First-principles data

formula	space group	case	lab value	theory	n(0) (IPA)	IPA birefringence Δn(0) in the static limit
elpasolite Cs2KAlF6	Fm-3m	gap: HSE06, wavelength: 193, thickness: 500	-	r²SCAN with independent particles and HSE06's gap, at long wavelengths	1.48	0.000
cubic NaSbF6 (sodium hexafluoroantimonate)	Fm-3m, #225	gap: HSE06, wavelength: 589, thickness: 500	-	r²SCAN with independent particles and HSE06's gap, at long wavelengths	1.32	0.000
trigonal rubidium hexafluorogermanate	-	gap: HSE06, wavelength: 589, thickness: 500	Rb2GeF6 (phase not stated): refractive index 1.3898 (at 589 nm, least principal value)	r²SCAN with independent particles and HSE06's gap, at long wavelengths	1.44	0.010
rhombohedral Ca2BiCl	R-3m, #166	gap: own, wavelength: 589, thickness: 500	-	r²SCAN+rVV10 with independent particles and r²SCAN+rVV10's gap, at long wavelengths	2.72	0.056